Simulation summary

SnTe2 (P-3m1) | rVV10 | density of states within about 0.2 eV of the Fermi level: 0.638 states/eV per atom | mean Fermi velocity: 8.511 10⁵ m/s
Pd4PtAg4 (I4/mmm), -2% uniaxial strain along [001] | hybrid DFT (HSE06) | density of states within about 0.2 eV of the Fermi level: 0.347 states/eV per atom | energy relative to the unstrained cell: 0.939 meV/atom | uniaxial stress, positive in tension: -1.143 GPa
TiGeSi (C2/m), lattice parameters set to MoGeSi values | DFT-PBEsol | density of states within about 0.2 eV of the Fermi level: 0.836 states/eV per atom | resistivity times mean free path, ρλ (mean over directions): 7.839 10⁻¹⁶ Ω m²
W2Mo (Cmmm) | vdW-DF3-opt2 | density of states within about 0.2 eV of the Fermi level: 0.505 states/eV per atom
W2RuAl (Cmmm) | hybrid DFT (HSE06) | density of states within about 0.2 eV of the Fermi level: 0.569 states/eV per atom
Ta2Ag (I4/mmm) | AM05 | density of states within about 0.2 eV of the Fermi level: 0.614 states/eV per atom | mean Fermi velocity: 5.502 10⁵ m/s
HfNi2Si2 (I4/mmm), pressurized to 10 GPa | PBEsol+SOC | density of states within about 0.2 eV of the Fermi level: 0.522 states/eV per atom
In2NSb (R3m) | DFT (r2SCAN) (remark: doubtful) | density of states within about 0.2 eV of the Fermi level: 0.343 states/eV per atom | mean Fermi velocity: 4.302 10⁵ m/s | Drude plasma energy (along c): 2.320 eV | resistivity times mean free path, ρλ (along c): 46.22 10⁻¹⁶ Ω m²
ordered Hf0.5Ti0.5NbC2 (P2/m) | vdW-DF | density of states within about 0.2 eV of the Fermi level: 0.341 states/eV per atom
Mo3Cu (P2/m) | MS-PBEl | density of states within about 0.2 eV of the Fermi level: 0.723 states/eV per atom | mean Fermi velocity: 4.103 10⁵ m/s
CdCo2P2 (I4/mmm), -0.75% biaxial strain in the (100) plane | optB88-vdW | density of states within about 0.2 eV of the Fermi level: 0.682 states/eV per atom | energy relative to the unstrained cell: 1.128 meV/atom | mean in-plane stress, positive in tension: -1.717 GPa
Pd3Zn (Pm-3m), +1.5% biaxial strain in the (001) plane, other dimensions held | DFT (r2SCAN) | density of states within about 0.2 eV of the Fermi level: 1.023 states/eV per atom | mean Fermi velocity: 3.607 10⁵ m/s | energy relative to the unstrained cell: 6.861 meV/atom | mean in-plane stress, positive in tension: 4.747 GPa
MgRhGa (P-62m) | optB88-vdW | density of states within about 0.2 eV of the Fermi level: 0.367 states/eV per atom
TaTiSi4 (C2/m), lattice parameters set to ZrTiSi4 values | DFT (r2SCAN) | density of states within about 0.2 eV of the Fermi level: 0.385 states/eV per atom | Drude plasma energy (mean over directions): 5.808 eV | resistivity times mean free path, ρλ (mean over directions): 10.95 10⁻¹⁶ Ω m²
B19 TiPd (Pmma) | hybrid DFT (HSE06) | density of states within about 0.2 eV of the Fermi level: 0.785 states/eV per atom | mean Fermi velocity: 3.912 10⁵ m/s
Heusler HfPd2Sn (Fm-3m) | WC | density of states within about 0.2 eV of the Fermi level: 0.411 states/eV per atom | mean Fermi velocity: 5.230 10⁵ m/s
BaCd2Sb (P4mm) | DFT (r2SCAN) | density of states within about 0.2 eV of the Fermi level: 0.470 states/eV per atom | mean Fermi velocity: 4.578 10⁵ m/s | Drude plasma energy (mean over directions): 3.105 eV | Drude plasma energy (in the basal plane): 3.234 eV | Drude plasma energy (along c): 2.829 eV | resistivity times mean free path, ρλ (mean over directions): 27.84 10⁻¹⁶ Ω m²
Ta2Ge (I4/mmm) | DFT (r2SCAN) | density of states within about 0.2 eV of the Fermi level: 0.417 states/eV per atom | mean Fermi velocity: 5.777 10⁵ m/s
MnP-type PtSi, -1.5% equibiaxial strain in (100) | DFT-PBEsol | density of states within about 0.2 eV of the Fermi level: 0.237 states/eV per atom | energy relative to the unstrained cell: 7.031 meV/atom | mean in-plane stress, positive in tension: -4.940 GPa
HfCuSn (P-6m2) | DFT (r2SCAN) | density of states within about 0.2 eV of the Fermi level: 0.367 states/eV per atom | Drude plasma energy (mean over directions): 2.198 eV | Drude plasma energy (in the basal plane): 2.115 eV | Drude plasma energy (along c): 2.354 eV | resistivity times mean free path, ρλ (mean over directions): 33.52 10⁻¹⁶ Ω m² | resistivity times mean free path, ρλ (in the basal plane): 36.64 10⁻¹⁶ Ω m²
VMoN (P4/nmm) | DFT (r2SCAN) | density of states within about 0.2 eV of the Fermi level: 0.567 states/eV per atom
SrAgPtSi2 (I-4m2) | rMS-RPBEl | density of states within about 0.2 eV of the Fermi level: 0.460 states/eV per atom
MnCoZn4 (P4/mmm), uniaxial strain ε = -3% along [100] | hybrid DFT (HSE06) | density of states within about 0.2 eV of the Fermi level: 0.268 states/eV per atom | spin polarisation near the Fermi level: -18.06 % | largest spin moment on one atom: 4.199 μB | energy relative to the unstrained cell: 57.24 meV/atom | uniaxial stress, positive in tension: -0.884 GPa
MoMn2Al (Fm-3m), -1.5% equibiaxial strain in (001) | LDA (VWN) | density of states within about 0.2 eV of the Fermi level: 1.352 states/eV per atom | mean Fermi velocity: 1.808 10⁵ m/s | largest spin moment on one atom: 0.000 μB
TiRuNi2 (P4/mmm) | DFT (LDA) | density of states within about 0.2 eV of the Fermi level: 1.109 states/eV per atom | mean Fermi velocity: 2.532 10⁵ m/s
CaNi2Al (R-3m) | DFT (r2SCAN) | density of states within about 0.2 eV of the Fermi level: 0.587 states/eV per atom | mean Fermi velocity: 4.635 10⁵ m/s | Drude plasma energy (mean over directions): 5.277 eV | Drude plasma energy (in the basal plane): 6.174 eV | Drude plasma energy (along c): 2.704 eV | resistivity times mean free path, ρλ (mean over directions): 10.48 10⁻¹⁶ Ω m²
ordered Sn0.5Ge0.5 (Pmm2) | DFT (LDA) | density of states within about 0.2 eV of the Fermi level: 0.106 states/eV per atom
Ag3UO4 (I4/mmm) | DFT (r2SCAN) (remark: doubtful) | density of states within about 0.2 eV of the Fermi level: 0.157 states/eV per atom | spin polarisation near the Fermi level: 69.54 %
Zr2Ir (I4/mcm), [100], [001] shear strain component = +1.5% | OFR2 | density of states within about 0.2 eV of the Fermi level: 1.125 states/eV per atom | energy relative to the unstrained cell: 0.517 meV/atom | shear stress: 0.550 GPa
Sr3AlO (Pm-3m), lattice parameters set to Sr3InO values | DFT (r2SCAN) | density of states within about 0.2 eV of the Fermi level: 0.881 states/eV per atom
Ag3Al (Pm-3m) | MS-PBEl | density of states within about 0.2 eV of the Fermi level: 0.292 states/eV per atom | mean Fermi velocity: 11.91 10⁵ m/s
Ti3PtZn2 (P-3m1) | DFT (r2SCAN) | density of states within about 0.2 eV of the Fermi level: 1.057 states/eV per atom | Drude plasma energy (mean over directions): 3.093 eV | Drude plasma energy (in the basal plane): 3.019 eV | Drude plasma energy (along c): 3.235 eV | resistivity times mean free path, ρλ (mean over directions): 12.29 10⁻¹⁶ Ω m² | resistivity times mean free path, ρλ (in the basal plane): 13.00 10⁻¹⁶ Ω m²